Simulation summary

formula; space group; system; functional; minimum optical phonon frequency ω_min at the Γ point (imaginary modes negative) [cm⁻¹]
tetragonal ordered Zn0.5Cd0.5O; P4/mmm; (100)-plane biaxial strain: +3.6%, cell clamped out of plane; LDA; -144.0
trigonal ZrSiC2; P3m1; -; PET-MAD-S 1.6 (machine-learned potential); 61.81